Calculations on electrons as charge carriers in YAsS in Pnma with r²SCAN + SOC (remark: The undoped crystal's own electrons and holes change the coefficient by 10 μV/K or more up to 10¹⁹ per cm³ at 300 K, up to 10²⁰ at 600 K and up to 10²⁰ at 900 K, and the second set's often at heavier doping and lower temperature too. Those values hang on the gap, and on giving electrons and holes the same relaxation time. r2SCAN usually makes a gap too narrow. HSE06 gives these bands a gap of 0.09 eV) yield a thermopower S with 1e+18 carriers/cm³ at 300 K of -111 uV/K, a thermopower S with 1e+19 carriers/cm³ at 300 K of -235 uV/K, a thermopower S with 1e+20 carriers/cm³ at 300 K of -116 uV/K and a thermopower S with 1e+21 carriers/cm³ at 300 K of -21 uV/K. With r²SCAN + SOC, we obtain for p-type conduction in Ba₂S₃ in I4₁md a thermopower S with 1e+18 carriers/cm³ at 300 K of 639 uV/K, a thermopower S with 1e+19 carriers/cm³ at 300 K of 441 uV/K, a thermopower S with 1e+20 carriers/cm³ at 300 K of 243 uV/K and a thermopower S with 1e+21 carriers/cm³ at 300 K of 62 uV/K. With HSE06 + SOC, we obtain for electrons as charge carriers in AgAlTeSe in I2₁2₁2₁ a thermopower S with 1e+18 carriers/cm³ at 300 K of -269 uV/K, a thermopower S with 1e+19 carriers/cm³ at 300 K of -104 uV/K and a thermopower S with 1e+20 carriers/cm³ at 300 K of -28 uV/K. With HSE06 + SOC, we obtain for p-type conduction in Pd₃P₂Se₆S₂ in P3̄m1 a thermopower S with 1e+18 carriers/cm³ at 300 K of 668 uV/K, a thermopower S with 1e+19 carriers/cm³ at 300 K of 470 uV/K, a thermopower S with 1e+20 carriers/cm³ at 300 K of 280 uV/K and a thermopower S with 1e+21 carriers/cm³ at 300 K of 108 uV/K. Calculations on p-type conduction in AgAsSe₃F₆ in C2/m with HSE06 + SOC yield a thermopower S with 1e+18 carriers/cm³ at 300 K of 664 uV/K, a thermopower S with 1e+19 carriers/cm³ at 300 K of 466 uV/K, a thermopower S with 1e+20 carriers/cm³ at 300 K of 272 uV/K and a thermopower S with 1e+21 carriers/cm³ at 300 K of 88 uV/K. Calculations on electrons as charge carriers in Sr₂MgCrN₄ in Pmmn with HSE06 + SOC yield a thermopower S with 1e+18 carriers/cm³ at 300 K of -568 uV/K, a thermopower S with 1e+19 carriers/cm³ at 300 K of -370 uV/K, a thermopower S with 1e+20 carriers/cm³ at 300 K of -180 uV/K and a thermopower S with 1e+21 carriers/cm³ at 300 K of -42 uV/K. With r²SCAN + SOC, we obtain for holes in Mg2CdZn2Se5 in Imm2 a thermopower S with 1e+18 carriers/cm³ at 300 K of 503 uV/K, a thermopower S with 1e+19 carriers/cm³ at 300 K of 306 uV/K, a thermopower S with 1e+20 carriers/cm³ at 300 K of 119 uV/K and a thermopower S with 1e+21 carriers/cm³ at 300 K of 36 uV/K. Calculations on holes in BaZrO3 in R-3c with r²SCAN + SOC yield a thermopower S with 1e+18 carriers/cm³ at 300 K of 748 uV/K, a thermopower S with 1e+19 carriers/cm³ at 300 K of 550 uV/K, a thermopower S with 1e+20 carriers/cm³ at 300 K of 353 uV/K and a thermopower S with 1e+21 carriers/cm³ at 300 K of 164 uV/K. Calculations on electrons as charge carriers in Sr₂CdUO₆ in P2₁/c with r²SCAN + SOC (remark: The undoped crystal's own electrons and holes change the coefficient by 10 μV/K or more up to 10¹⁸ per cm³ at 900 K, and the second set's often at heavier doping and lower temperature too. Those values hang on the gap, and on giving electrons and holes the same relaxation time. r2SCAN usually makes a gap too narrow. HSE06 gives these bands a gap of 3.47 eV; The electrons are so heavy that they may hop rather than move in bands, which the calculation assumes) yield a thermopower S with 1e+18 carriers/cm³ at 300 K of -805 uV/K, a thermopower S with 1e+19 carriers/cm³ at 300 K of -606 uV/K, a thermopower S with 1e+20 carriers/cm³ at 300 K of -407 uV/K and a thermopower S with 1e+21 carriers/cm³ at 300 K of -204 uV/K. With r²SCAN + SOC, we obtain for p-type conduction in PtS in P4₂/m (remark: The undoped crystal's own electrons and holes change the coefficient by 10 μV/K or more up to 10¹⁹ per cm³ at 600 K and up to 10²⁰ at 900 K, and the second set's often at heavier doping and lower temperature too. Those values, of which some even have their sign reversed, hang on the gap, and on giving electrons and holes the same relaxation time. r2SCAN usually makes a gap too narrow. HSE06 gives these bands a gap of 1.19 eV) a thermopower S with 1e+18 carriers/cm³ at 300 K of 675 uV/K, a thermopower S with 1e+19 carriers/cm³ at 300 K of 480 uV/K, a thermopower S with 1e+20 carriers/cm³ at 300 K of 297 uV/K and a thermopower S with 1e+21 carriers/cm³ at 300 K of 132 uV/K. With HSE06 + SOC, we obtain for p-type conduction in Zn₃GaRhO₆ in R3m (remark: The holes are so heavy that they may hop rather than move in bands, which the calculation assumes) a thermopower S with 1e+18 carriers/cm³ at 300 K of 736 uV/K, a thermopower S with 1e+19 carriers/cm³ at 300 K of 538 uV/K, a thermopower S with 1e+20 carriers/cm³ at 300 K of 338 uV/K and a thermopower S with 1e+21 carriers/cm³ at 300 K of 124 uV/K. With HSE06 + SOC, we obtain for electrons as charge carriers in wurtzite BP a thermopower S with 1e+18 carriers/cm³ at 300 K of -416 uV/K, a thermopower S with 1e+19 carriers/cm³ at 300 K of -224 uV/K, a thermopower S with 1e+20 carriers/cm³ at 300 K of -86 uV/K and a thermopower S with 1e+21 carriers/cm³ at 300 K of -43 uV/K.